DFT results

* monoclinic SrAg8Ga4 in C2/m, neutral gallium monovacancy (VGa), supercell size: 26 atoms: r2SCAN mean outward NN displacement Δr around the defect -0.057 Å, maximum host-atom displacement 0.170 Å
* MgCdSSe in Cm, (010) surface, 6.3 Å film: r2SCAN+D4 calculated minimum vertical band gap 2.828 eV
* HfSnS3Se in Imm2: HSE06 lattice parameter along the a axis 7.344 Å, unit-cell parameter b 7.491 Å, cell length c 10.69 Å, volumetric mass density 5.334 g/cm3, average nearest-neighbour interatomic distance 2.571 Å, closest atom–atom distance 2.545 Å
* trigonal MoVSn2S8 in P3m1, bromine-for-sulfur substitution (Br_S) (site 2 of 8), substitution level 1/32: LDA (remark: doubtful: the average over energy may be far from the value at the Fermi level itself, and can even change the other way) spin polarization near E_F -10.47 %
* Au3TaSe2S2 in Cmm2: HSE06 Debye temperature derived from elastic moduli 170.0 K
* ZrPd2Cu in I4/mmm, (100) surface, 5.9 Å film: EAM (force field) surface energy per unit area 1.78 J m⁻²
* tetragonal Y4Au3Zn in P4/mmm, (110)-oriented surface, 10.1 Å slab: HSE12s work function Φ 3.43 eV
* triclinic Y9Cu2Pd22Au3 in P1, small pair separation: SG4 (remark: doubtful: it includes the strain energy of another functional's geometry) pair binding energy (negative = bound) 0.114 eV
* trigonal Pt5S4Se6 in P3m1, neutral interstitial lithium atom (Li_i), pure-element reservoirs, 60-atom supercell: rev-vdW-DF2 (remark: doubtful: it includes the strain energy of another functional's geometry) formation energy E_f -1.13 eV
* monoclinic Sr3Ca3Ga4P8 in C2: r2SCAN+D3(BJ) (remark: doubtful: it includes the strain energy of another functional's geometry) ΔE_f -1.05 eV per atom
* Y6Rh5Pd in Cmmm, (010) surface, 14.4 Å film: r2SCAN surface energy per unit area 1.34 J m⁻²
* TiAl2 in I41/amd, Mg substituting for Al (next to 8 Al and 4 Ti), 1 in 16: r2SCAN DOS within ~0.4 eV of E_F 0.427 states/eV per atom
* rhombohedral Fe7Co in R-3m, neutral iron monovacancy (VFe) (site 4 of 4), supercell size: 32 atoms: r2SCAN+rVV10 DOS within ~0.4 eV of E_F 0.578 states/eV per atom, spin polarization near E_F -52.98 %, M_tot per cell 79.28 Bohr magnetons, highest spin moment of any atom 2.988 Bohr magnetons
* tetragonal CsKS in P4/nmm, (100)-oriented surface, 7.6 Å slab: LDA (remark: doubtful: it includes the strain energy of another functional's geometry) surface energy per unit area 0.32 J m⁻²
* Mg2Ni3In in P63/mmc, (11-20) surface, 7.6 Å film: r2SCAN work function Φ 3.84 eV
* monoclinic In2Po5 in C2/m, 2D sheet, 1-layer: HSE12 ionisation energy 5.15 eV
* BaPd2PSb in Fmmm, S substituting for P, 1 in 6: PBEsol DOS within ~0.4 eV of E_F 0.423 states/eV per atom
* cubic Ta3SiGe4 in P-43m: PBEsol cell volume per atom 23.9 A^3/atom
* Ag6Al5 in Cm, neutral Ag vacancy (site 1 of 6), 33-atom cell: r2SCAN mean outward NN displacement Δr around the defect -0.043 Å, maximum host-atom displacement 0.107 Å
* tetragonal Nb6MoCr in I4/mmm, (100)-oriented surface, 9.0 Å slab: HSE06 calculated band gap 0.00 eV
* monoclinic Ca2MnSbO6 in P21/m, platinum-for-manganese substitution (PtMn), substitution level 1/4: optPBE-vdW (remark: not the ground state; doubtful: it includes the strain energy of another functional's geometry) substitution energy 4.11 eV
* triclinic AlGaNb2O8 in P-1: PBEsol cell volume per atom 10.3 A^3/atom
* HfPdTe4 in P-3m1, I substituting for Te (next to 3 Pd), 1 in 16: LDA (VWN) DOS within ~0.4 eV of E_F 0.491 states/eV per atom
* orthorhombic In4Nb2VPO16 in Imm2: PBEsol cell volume per atom 13.8 A^3/atom
* BaYb2NiO5 in Immm, (100) surface, 5.5 Å film: optPBE-vdW (remark: doubtful: the cells may be in different spin or electronic states, so their differences needn't come from the stated change; 4f moments left out) magnetic moment per atom 0.15 μB/atom
* rhombohedral BaCu3S3 in R-3, phosphorus-for-sulfur substitution (PS), substitution level 1/12: r2SCAN substitution energy 1.42 eV
* trigonal Cs2SiH6 in P-3m1: r2SCAN calculated band gap 2.77 eV
* rhombohedral TiSnPtS6 in R3, 2D sheet, 1-layer: LDA m_e* 0.87 m0
* HfZn3Ga3 in R-3m: r2SCAN+SOC ΔE_f -0.19 eV per atom
* trigonal MgZnMo2N4 in P-3m1, neutral molybdenum monovacancy (VMo), supercell size: 32 atoms: BEEF-vdW (remark: doubtful: the moment doesn't fit the electron count, so bands are partly filled on this k-mesh) M_tot per cell 0.735 Bohr magnetons, highest spin moment of any atom 0.163 Bohr magnetons
* hexagonal Li2Ba2SbBi in P-6m2, (11-20)-oriented surface, 9.8 Å slab: TASK ionisation energy 2.98 eV
* orthorhombic TiWPt2Al4 in Pmm2, lead-for-aluminum substitution (PbAl) (site 2 of 4), substitution level 1/16: OFR2 (remark: doubtful: it includes the strain energy of another functional's geometry) substitution energy 2.54 eV